Calculated properties

CoNi2Si3 (P2_1/m, #11) was studied in HSEsol, where its DOS within ~0.4 eV of EF equals 0.150 states/eV per atom.

Within PBEsol+DMFT, a neutral W vacancy (site 2 of 2) in NbW2S3Se3 (P3m1) (36-atom cell) is found to have a maximum PM-phase persistent d-shell moment of 0.204 Bohr magnetons and a largest unscreened (instantaneous) d-shell local moment of 1.697 Bohr magnetons.

A neutral barium vacancy (V(Ba)) (site 1 of 2) in Ba3Fe2InO9 (P-3m1, #164) (30-site supercell) was studied in r2SCAN, where its average outward relaxation of the first-neighbor shell around the defect equals 0.011 Å and its maximum host-atom displacement Δr_max equals 0.112 Å.

Within r²SCAN+rVV10, Ca4BiTe2I (I4/mmm, #139) is found to have a directionally averaged hole effective mass (harmonic mean) of 0.439 m_0.

Within r2SCAN, the (110) surface of Ti4CrPd3 (P4/mmm) (6.2 Å film) is found to have a magnetic moment per atom of 0.57 Bohr magnetons per atom.

Sr substituting for La in La2NiAl4Ge2 (I4/mmm) (1 in 8) was studied in WC (remark: doubtful: it includes the strain energy of another functional's geometry), where its substitutional energy equals 0.50 eV.

When ZrO2 (phase not stated) is measured, the refractive index is 2.13. ZrO2 (P4/nbm) was studied in HSE06+BSE, where its n at 589 nm including e–h interaction equals 2.373.

A two-dimensional (2D) nanosheet of HfPt2S6 (R-3, #148) (3 ML) was studied in HSE06+D3, where its CBM effective mass equals 0.84 m_0.

Within optB88-vdW, a neutral hafnium vacancy (V(Hf)) in ordered Hf0.5Zr0.5As0.5P0.5 (P-6m2, #187) (supercell size: 32 atoms, reference: pure elements) (remark: doubtful: it includes the strain energy of another functional's geometry) is found to have an E_form of 3.13 eV.

Nb2Ru2CN (Imma, #74) was studied in GAM, where its volume per atom equals 12.1 Å3/atom.

S substituting for N in FeCo2PdN (P2/m) (1 in 6) was studied in r2SCAN, where its DOS within ~0.4 eV of EF equals 0.574 states/eV per atom, its spin polarisation near the Fermi level equals -72.45 %, its net magnetic moment of the simulation cell (spin only) equals 38.56 Bohr magnetons and its maximum local spin moment equals 2.950 Bohr magnetons.

Within LDA, a rhodium substitutional on platinum (Rh(Pt)) (site 2 of 2) in HfSnPt2Se8 (P2/m, #10) (1-in-4 replacement) (remark: doubtful: it includes the strain energy of another functional's geometry) is found to have a substitutional energy of -0.12 eV.

Within PET-OMat-S (machine-learned potential), TiTa2NbC4 (I-4m2) (remark: without LO-TO splitting) is found to have a highest phonon wavenumber at q = 0 (without LO–TO splitting) of 634 cm-1.

Within r2SCAN, a zinc substitutional on iron (Zn(Fe)) in FeCo3PtNi3 (R-3m, #166) (1-in-4 replacement) is found to have a DOS within ~0.4 eV of EF of 0.884 states/eV per atom, a spin polarisation near the Fermi level of -70.05 %, a net magnetic moment of the simulation cell (spin only) of 40.97 Bohr magnetons and a maximum local spin moment of 3.125 Bohr magnetons.

Pt3Ni7 (C2/m) was studied in MEAM (force field), where its volume per atom equals 12.2 Å3/atom.

Within PBEsol, Ti4SnC2Se(11-20) surface (P-6m2, #187) (6.4 Å thick film) is found to have a computed E_gap of 0.00 eV.

ordered Ge0.5Si0.5O2(001) surface (P-42_1m, #113) (16.8 Å thick film) was studied in revTPSS, where its ionization potential (IP) equals 6.28 eV.

Within r2SCAN, the (010) surface of YHOS (P21/m) (7.7 Å film) is found to have a computed smallest valence-to-conduction band gap at the same k-point of 3.388 eV.

Within PET-MAD-S 1.6 (machine-learned potential), a neutral C interstitial in ZrNbGe2Sb2 (P4mm) (24-atom cell, from the pure elements) is found to have an E_form of 1.91 eV.

Within r2SCAN, an indium substitutional on silicon (In(Si)) (next to 4 Ni) in VNiSi (P3m1, #156) (1-in-12 replacement) is found to have an a-axis lattice constant of 3.832 Å, a cell length c of 9.775 Å, a mean distance between the dopant and its 4 nearest neighbours of 2.485 Å and an atomic volume change ΔΩ/Ω0 of 2.098 %.

IrFe3Ru5 (Imm2, #44) was studied in r2SCAN (remark: doubtful), where its volume per atom equals 13.2 Å3/atom.

Measurements on MgSiO3 (enstatite, Pbca) find a band gap of 8.8 eV (300 K, normal-incidence specular reflectance). Within r²SCAN+rVV10, high-pressure clinoenstatite (MgSiO3) is found to have a computed largest Eg near the Fermi energy of 5.543 eV and a computed HOMO-LUMO energy gap ΔEHL of 5.543 eV.

VZrCN (R-3m, #166) was studied in PBEsol+DMFT, where its maximum PM-phase persistent d-shell moment equals 0.295 Bohr magnetons and its largest unscreened (instantaneous) d-shell local moment equals 1.785 Bohr magnetons.

A neutral Ga-on-Y antisite in YRh4NiGa2 (P4/mmm) (32-atom cell, from the pure elements) was studied in PBEsol, where its E_form equals 0.60 eV.

PbGaBO4 (Pnma, #62) was studied in HSE06, where its computed largest Eg near the Fermi energy equals 4.303 eV and its computed HOMO-LUMO energy gap ΔEHL equals 4.303 eV.

A neutral Ga vacancy in Ta5GaSi2 (I4/mcm) (32-atom cell) was studied in optB88-vdW, where its DOS within ~0.4 eV of EF equals 0.453 states/eV per atom.

A neutral xenon interstitial (Xe(i)) in CsAgSnCl6 (P312, #149) (supercell size: 27 atoms, reference: pure elements) was studied in PBEsol, where its E_form equals 0.57 eV.

Within HSE06, a sulfur substitutional on selenium (S(Se)) in HgAl2SeTe3 (P1, #1) (1-in-5 replacement) is found to have a computed largest Eg near the Fermi energy of 1.963 eV and a computed HOMO-LUMO energy gap ΔEHL of 1.963 eV.

Within PBEsol, a gallium substitutional on aluminum (Ga(Al)) in IrCuAl2 (Fm-3m, #225) (1-in-16 replacement) is found to have a DOS within ~0.4 eV of EF of 0.375 states/eV per atom.

Within HSE06, ordered YGa1.5Al1.5(10-11) surface (R-3m, #166) (10.4 Å thick film) is found to have a DOS within ~0.2 eV of EF of 0.350 states/eV per atom.

TiNb2Mo3(110) surface (P4/mmm, #123) (9.0 Å thick film) was studied in HSE03, where its computed E_gap equals 0.00 eV.

Cl substituting for N in AlN (Fm-3m) (12.5% Cl) was studied in r2SCAN (remark: doubtful), where its net magnetic moment of the simulation cell (spin only) equals 0.433 Bohr magnetons and its maximum local spin moment equals 0.056 Bohr magnetons.